Simulation summary

underdense amorphous InGaZnO4 of density 5.24 g/cm³, In atom (bonded to 4 O; to 5 O without the defect; 2.54 Å from the defect) at an O vacancy (charge +2; the missing O was bonded to 1 In, 1 Ga and 1 Zn; nearest metals In at 2.5 Å, Zn at 2.7 Å, Ga at 2.8 Å, Zn at 3.0 Å and In at 3.1 Å) | HSE06 on r2SCAN geometries (remark: such values missed their lab check, which had only other elements; a learned potential made the glass) | ¹¹⁵In quadrupolar coupling constant C_Q: -265 MHz
clean monoclinic HfO2(-111), ordered monolayer of the carboxylic acid C19H38O2 (R-COOH → RCOO* + H*, R = octadecyl, H* on a surface anion), 4.58 × 10¹⁴ molecules/cm², 2 per cell | optB88-vdW on rev-vdW-DF2 geometries (remark: this kind of calculation missed its lab check; such changes were mostly too negative) | work function shift ΔΦ on coating (vacuum-level step, excluding band bending): -1.51 eV
interstitial H near the interface of Al2O3 on As-terminated In0.5Ga0.5As(001), 0.3 Å into the amorphous Al2O3 from interface 2, the lower As-terminated (001) face of In0.5Ga0.5As against Al2O3, bonded to 1 O at charge +1, bonded to 2 Al at charge -1 | HISS (remark: one site in one model; a metastable level in HSE06; includes a wider rearrangement of the stack; the H stays a proton, with its electrons on the stack's own atoms; its depth differs with its charge; the same calculation in HSE06 missed its lab check) | defect transition level (0/-1) above E_V of In0.5Ga0.5As: 0.39 eV
amorphous Si3N4 with 4.3 NH2 and 4.3 NH per nm², reaction N-H* + HfCp(NMe2)3 → N-Hf(C5H5)(NMe2)2* + HNMe2 (HfCp(NMe2)3 = (cyclopentadienyl)tris(dimethylamido)hafnium) at a full inhibitor layer of butylamine (bound by BuNH2 → C4H11N*; 1.7 per nm²), 1.16 nm² cell, gas at 10 Pa | transition-state theory on rev-vdW-DF2//r2SCAN+rVV10 (remark: not checked against measurements; an unconfirmed saddle; its edge-sharing tetrahedra may be unusually reactive; one patch of a glass that a learned potential made; the slab has a lower form; with estimated vibrations) | log10 of the surface reaction rate constant relative to the adsorbed state, k in s⁻¹, T = 250 °C: -0.5
the gas-phase reaction CH4 → CH3 + H | ωB97M-V//PBE0-D3(BJ) | enthalpy of bond dissociation at 298 K: 438.7 kJ mol⁻¹ | ΔG_rxn at 298 K and 1 bar: 402 kJ mol⁻¹ | ΔG_rxn at 500 K and 1 bar: 376 kJ mol⁻¹ | ΔG_rxn at 700 K and 1 bar: 348 kJ mol⁻¹
antipolar orthorhombic Pbca Hf0.5Zr0.5O2 with a cerium cation fraction of 6.25%, in-plane lattice fixed to the polar phase's (001) plane at -1% biaxial strain, most stable orientation of this phase, one Hf15Zr15Ce2O64 special quasirandom structure | LDA (remark: not checked against measurements) | pseudocubic lattice parameter, shortest axis: 4.974 Å | middle pseudocubic lattice parameter: 5.071 Å | longest cell edge in the pseudocubic setting: 5.163 Å
an adlayer of Al(CH3) on Al/Co-terminated CoAl(110), 0.91 nm² cell | RPBE//rev-vdW-DF2 (remark: not checked against measurements; a forced packing, past saturation) | E_form per adsorbate (mean, 9.9 nm⁻², reference states Al(s), CH4(g), H2(g)): 0.22 eV
carbon at the Mo(110)//bcc Ta(110) coincidence interphase boundary, 0.63 nm² of interface per solute atom, supercell with 9:8 surface cells, rotation angle 19.5°, in-plane strains in Ta of 1.1% and 1.1% | r2SCAN (remark: not checked against measurements; an idealized interface, with no sites tried inside the Ta; an atom of the conductor has entered the other material) | free-surface segregation energy from an interstitial site in bulk Mo (negative if bound) (solute on the Ta fracture surface): -2.90 eV
aqueous cleavage of the Si-O bond of Si(CH3)3-OSi(OH)3 (a cluster model of a silylated oxide or low-k film) by HF2⁻ with NH4⁺, 3 additional explicit water molecules, 1 M preassociated etchant, direct pathway without adduct formation | r2SCAN-D4/SMD//B3LYP-D4 (remark: this method missed its lab check) | Gibbs free energy of the reactant complex relative to the separated reactants at 25 °C: 7.6 kJ mol⁻¹ | ΔG‡ relative to separated reactants (Si-F forming, Si-O breaking, H transfer, 25 °C): 77.7 kJ mol⁻¹ | ΔG(separated reactants → product complex) at 25 °C: 10.8 kJ mol⁻¹
α-cristobalite SiO2(101) with a single-silanol density of 4.9 nm⁻², band of the O-H stretch of OH bonded to Si (the higher in wavenumber of 2 such; one mode per cell) at the reacting site after the step O-Hf(C5H5)(NMe2)2* → O-HfH(C5H5)(NMe2)* + MeN=CH2 (earlier: HfCp(NMe2)3 binds at O-H and loses NMe2 as HNMe2), cell area 1.6 nm² | PBEsol (remark: not checked against measurements; the product may have lower forms) | out-of-plane IR intensity per cell: 330 km/mol
O vacancy near the interface of HfO2/SiO2 on the (001) surface of Si, 2.6 Å into the amorphous SiO2 from interface 1, the upper (001) face of Si against SiO2, total charge 0, reaction: among the atoms of Si-Si + HF, a step that breaks F-H and forms Hf-O, O-Hf, Si-H and Si-F | RPBE (remark: one path at one site in one model; a more direct path may be much lower; not checked against measurements) | E_TS relative to neutral site + HF(g): 1.59 eV
cubic carborundum (space group F-43m), four-layer hexagonal inclusion on (111), both boundaries taken together | r2SCAN (remark: not checked against measurements) | planar fault energy: 52.7 mJ/m² | unrelaxed fault energy: 56.7 mJ/m²
NiAl(110) (clean surface), O atom (bonded to C, and to 2 Al of the surface) of intact adsorbed acetone, coverage 1.08 × 10¹⁴ cm⁻² | r2SCAN on r2SCAN+rVV10 geometries | ground-state Bader charge of O: -1.42 e | net Bader charge of the core-ionized oxygen atom, core-hole charge included: -0.89 e | ΔN_Bader of the adsorbate (core-hole state minus ground state, overestimates charge transfer): 0.51
N_O-H complex near the amorphous Al2O3/bixbyite In2O3(001) interface, in bixbyite In2O3, 0.1 Å from interface 1 | r2SCAN (remark: one site in one model; includes a wider rearrangement of the stack; the passivant doesn't stay bonded at the defect; not checked against measurements) | dissociation energy for release of a free H atom, defect charge q = +3 in both initial and final states: 3.72 eV | dissociation energy for release of a free H atom, defect charge q = +2 in both initial and final states: 3.83 eV | dissociation energy for release of a free H atom, defect charge q = +1 in both initial and final states: 4.41 eV | hydrogen binding energy relative to the gas-phase atom (Fermi level at the valence-band maximum of In2O3 in the bixbyite structure, positive if favourable): 4.10 eV
H2F3⁻-mediated Si–Ge bond scission in the SiGe model cluster SiH2(GeH3)-GeH3 in water, 3 extra explicit H2O, [etchant] = 1 M, associative pathway | ωB97M-V/SMD//B3LYP-D4 (remark: this method missed its lab check; no saddle was found, so a constrained structure stands in for it) | ΔE(TS2, Si–Ge cleavage) relative to separated reactants: 34.4 kJ mol⁻¹
first transition state for Si-Ge bond breaking in aqueous etching of SiGe (cluster model Si(GeH3)(OH)2-GeH3, H2O attack assisted by NH3), 3 further explicit waters, etchant at 1 mol/L, associative path; at this point: Si-O forms | B3LYP-D4/C-PCM | length of the Si–Ge bond to the leaving group: 2.406 Å | magnitude of the imaginary wavenumber: 86 cm-1 | incipient Si–O bond length: 2.121 Å | attack angle relative to the bond to the leaving group: 85 degrees
one Ti atom on free-standing monolayer GaSe with one Se vacancy in the upper face, at the transition state for passing through | r2SCAN+rVV10 | energy required to deform the sheet: 3.66 eV
gas-phase reaction ZnMe(acac) → ZnMe + acac, acac: acetylacetonato | CCSD(T)//PBE0-D3(BJ) (remark: not checked against measurements) | enthalpy of bond dissociation at 298 K: 423.6 kJ mol⁻¹
F-doped amorphous Ga-Zn-O (one F_O, Ga:Zn = 5:1), O site, originally CN = 3 with r(O–Ga) = 1.87, 1.93, 1.95 Å, E_C − E_F = 0, w.r.t. ½F2 and ½O2 | r2SCAN (remark: a learned potential made the glass; not checked against measurements; one site in one model; includes a lasting rearrangement of the glass) | E^f (q = +1): -0.39 eV
ionizing collision of an electron with a free CoF(CO)2 molecule producing Co(CO)2 + F⁺ + 2e | B2GP-PLYP-D3(BJ)//ωB97X-D3(BJ) (remark: not checked against measurements; the double hybrid and the other functionals disagree; spin-contaminated) | E_th (thermochemical, 0 K): 20.92 eV
Si(CH3)(OC(CF3)(CHC(CF3)(O))) adsorbed on Ru(0001) | RPBE//rev-vdW-DF2 (remark: the same calculation in rev-vdW-DF2 missed its lab check) | formation energy with gas-phase CH4, SiH4, H2O, HF and H2 molecules as reference: 10.49 eV
reaction BF2(NH2)(g) + e⁻ → BF(NH2)⁺(g) + F(g) + 2e⁻ | PBE0-D3(BJ)//ωB97X-D3(BJ) (remark: not checked against measurements) | E_th (thermochemical, 0 K): 14.39 eV
pristine Mo(110), reaction MoO2Cl2 → MoO2Cl* + Cl* at a full inhibitor layer of trimethoxy(phenyl)silane (bound by SiPh(OMe)3 → SiC9H13O3* + ½ H2; 1.3 per nm²), 1.54 nm² surface unit cell, gas-phase pressure of 10 Pa | transition-state theory on optB88-vdW//r2SCAN+rVV10 (remark: not checked against measurements; an unconfirmed saddle; with estimated vibrations) | Arrhenius activation energy for reaction from the adsorbed state (400 °C): 0.28 eV | log10 of the surface reaction rate constant relative to the adsorbed state, k in s⁻¹, T = 400 °C: 11.1 | log10 of the rate constant of the reverse reaction in s⁻¹ at 400 °C: 8.1 | log10(forward TOF / s⁻¹) at 400 °C, without the back reaction: 4.2
the reaction Al(N(CH3)2)2(Cp)* → Al(N(CH3)2)2* + (Cp)* on Al/Rh-terminated RhAl(110) | RPBE//rev-vdW-DF2 (remark: an earlier saddle may be higher; the top lies below the separated reactants or products) | forward activation barrier from the adsorbed reactant: -0.42 eV | transition-state energy referenced to the vapor-phase reactant: -0.72 eV